First-principles data

| compound | system | theory | remark | result |
|---|---|---|---|---|
| reaction CH$_{3}$CH$_{2}$OH* + F* → CH$_{3}$CH$_{2}$O* + HF* on Rh(111) precovered with 9.9 F per nm² | in-plane cell area 1.01 nm² | rev-vdW-DF2 | not checked against measurements; an adsorbed state may be short-lived | reaction energy (each species adsorbed separately) -0.44 eV |
| otherwise hydrogen-covered germanium (110) surface | reaction GeH3SiH3(g) → GeH3* + SiH3* (dissociative adsorption) at two bonded surface atoms (bare Ge and bare Ge), A = 1.36 nm² per surface cell | HSE06-D3(BJ)//r2SCAN+rVV10 with a ωB97M-V cluster correction | not checked against measurements; other bonds change too; the product isn't quite the equation's | reaction energy (from the separated reactants to the product) -0.69 eV |
| the reaction CH3CHNCH3* → CH3CNCH3* + H* on Ni/Si-terminated NiSi(010) (axes b < a < c) | - | rev-vdW-DF2 | not checked against measurements | reaction energy (each species adsorbed separately) 0.01 eV |
| Cl-covered Si$_{0.5}$Ge$_{0.5}$(100) surface (2×1, 1 Cl on each dimer atom) | etch step (*Ge)2SiCl2 → the surface without it + SiCl2(g) (SiCl2 leaving; once the site has reacted with 1 Cl2), at the Si that starts bonded to Cl at 2.03, Cl at 2.09, Ge at 2.37 and Ge at 2.43 Å, whose 2.37 Å bond breaks, whose 2.43 Å bond breaks, 1.22 nm² cell | rev-vdW-DF2//r2SCAN+rVV10 | r2SCAN+rVV10 missed its lab check on desorption; includes the strain of a crowded layer; one random arrangement of the alloy | reaction energy (to the separated products) 0.99 eV |
| bond scission in adsorbed CH$_{3}$OH yielding CH$_{3}$O* + H* on the Si/Ti-terminated (131) plane of the C54 polymorph of TiSi$_{2}$ (Miller indices for a < b < c) | - | RPBE//rev-vdW-DF2 | not checked against measurements | reaction energy (each species adsorbed separately) -0.70 eV |
| reaction MoHCp2* → MoCp2* + H* on Si-terminated Mo5Si3(110) | - | optB88-vdW//rev-vdW-DF2 | this method puts whole depositions too far uphill | reaction energy (each species adsorbed separately) -0.58 eV |
| otherwise H-terminated diamond(110) | reaction PH2* → PH* + H* (decomposition of an adsorbed fragment; the group's H moves to a surface C atom that is bonded to its site) at two bonded surface atoms (C-PH2 and bare C), in-plane supercell area of 1.07 nm² | HSE06-D3(BJ)//r2SCAN+rVV10 with a ωB97M-V cluster correction | not checked against measurements | reaction energy -0.77 eV |
| (100) silicon with a 2×1 dimer reconstruction and every dimer atom singly F-terminated | etch step (*Si)2CF2 + HF(g) → (*Si)CHF2 + *SiF (HF breaking the C-Si back bond; once the site has reacted with 1 F2; C in place of the reacting Si atom), simulation cell of 1.18 nm² | r2SCAN+rVV10 | not checked against measurements | reaction energy (from the separated reactants to the product, at the best site found) -1.36 eV |
| decomposition of chemisorbed or physisorbed Al(C$_{2}$H$_{5}$)$_{2}$Cl to surface-bound Al(C$_{2}$H$_{5}$)$_{2}$ and Cl on Al/Ru-terminated RuAl(110) | - | RPBE//rev-vdW-DF2 | this method puts whole depositions too far uphill | reaction energy (each species adsorbed separately) -0.05 eV |
| reaction Hf(N(CH3)2)4(NH3)* → Hf(N(CH3)2)4(NH2)* + H* on Hf/N-terminated HfN(100) | - | r2SCAN+rVV10//rev-vdW-DF2 | this method puts whole depositions too far uphill | reaction energy (each species adsorbed separately) -2.22 eV |
| fluorine transfer from adsorbed SiCl$_{2}$F$_{2}$ to the Si-terminated HfSi(210) surface (b < c < a setting) to form adsorbed SiCl$_{2}$F | - | RPBE//rev-vdW-DF2 | not checked against measurements | reaction energy (each species adsorbed separately) -1.41 eV |
| Zr(C$_{2}$H$_{5}$)F$_{3}$* + H* ⟶ ZrF$_{3}$* + C$_{2}$H$_{6}$* on the Al-terminated (110) slab of ZrAl$_{3}$ in the D0₂₃ structure | - | r2SCAN+rVV10//rev-vdW-DF2 | this method puts whole depositions too far uphill | reaction energy (each species adsorbed separately) 0.48 eV |
| reaction CH$_{3}$C(O)CHC(CH$_{2}$)O* + O* → CH$_{2}$C(O)CHC(CH$_{2}$)O* + OH* on the Ir(100) surface | - | optB88-vdW//rev-vdW-DF2 | not checked against measurements | reaction energy (each species adsorbed separately) -0.47 eV |
| elementary step HCOOH* + * → HCOO* + H* on Pt(111) | - | RPBE//rev-vdW-DF2 | not checked against measurements | reaction energy (each species adsorbed separately) 0.12 eV |
| Mo(C$_{6}$H$_{6}$)$_{2}$* fragmentation step giving Mo(C$_{6}$H$_{6}$)* + C$_{6}$H$_{6}$* on an Mo(111) slab | - | r2SCAN+rVV10//rev-vdW-DF2 | this method puts whole depositions too far uphill | reaction energy (each species adsorbed separately) -4.49 eV |
| SiH$_{2}$I$_{2}$* → SiH$_{2}$I* + I* on Cl-precovered, Si-terminated Mo$_{3}$Si(110) (8.9 Cl/nm²) | in-plane cell area 1.35 nm² | optB88-vdW//rev-vdW-DF2 | not checked against measurements; it may split as it lands; the layer rearranges into a higher form than its reference, and a lower one may exist | reaction energy (each species adsorbed separately) 1.76 eV |